HSE06 predicts that KLu2CuS4 [Cmcm] has a theoretical bandgap of 2.02 eV.
HSE06 gives PuCs3Cl7 [#8] a theoretical bandgap of 2.26 eV.
r²SCAN predicts that CsRh2O4 [Pmmn] has a theoretical bandgap of 0.00 eV.
r²SCAN predicts that Bi2AgPd2 [#71] has a theoretical bandgap of 0.00 eV.
HSE06 predicts that TiLi4Se4 [#121] has a theoretical bandgap of 2.96 eV.
HSE06 gives CsMo3Se3 [P63/m] a theoretical bandgap of 0.00 eV.
r2SCAN+rVV10 predicts that Cs3RuBr7 [P4/mbm] has a theoretical bandgap of 0.38 eV.
HSE06 gives PbCe2Cl2 [P-3m1] a theoretical bandgap of 0.71 eV.
r2SCAN+rVV10 predicts that HfPu3Rb4S8 [#166] has a theoretical bandgap of 0.00 eV.
r2SCAN+U gives Pd3CuAg3O8 [#12] a theoretical bandgap of 0.00 eV.
HSE06 gives C12H20N2O2 [P-1] a theoretical bandgap of 2.99 eV.
HSE06 gives BaSrPI [R3m] a theoretical bandgap of 2.13 eV.
HSE06 gives BiSF [Pnma] a theoretical bandgap of 2.68 eV.
r²SCAN predicts that AgPd3Mn2 [#123] has a theoretical bandgap of 0.00 eV.
r²SCAN gives ZnAcCsO3 [#11] a theoretical bandgap of 2.61 eV.
r²SCAN gives Ag3LaSr2 [#65] a theoretical bandgap of 0.00 eV.
HSE06 gives PuLa2Na3Se6 [#12] a theoretical bandgap of 2.33 eV.
HSE06 predicts that MnCo5Se8 [#216] has a theoretical bandgap of 1.08 eV.
HSE06 gives ScMgCuS3 [#11] a theoretical bandgap of 1.47 eV.
HSE06 gives C11H10O3 [#4] a theoretical bandgap of 2.65 eV.
HSE06 gives TaRuP [P-62m] a theoretical bandgap of 0.00 eV.
r²SCAN gives CaB2TeO6 [#148] a theoretical bandgap of 3.39 eV.
HSE06 gives Pr2H4S [#166] (remark: 4f levels left out) a theoretical bandgap of 2.07 eV.
HSE06 gives As8Se3 [R-3m] a theoretical bandgap of 0.00 eV.